First-principles data

- hexagonal Bi₂O₉Si₃ (P6₃/m), T/K = 300: r²SCAN frequency below which phonons contribute 50% of κ_L 39 1/cm, frequency below which phonons contribute 90% of κ_L 207 1/cm
- hexagonal perovskite Ba₃Cr₂O₉W, T/K = 600: r2SCAN+U median mean free path of heat-carrying phonons 28 nm, median group velocity of heat-carrying phonons 3.1 km s⁻¹, median relaxation time of heat-carrying phonons 7.3 ps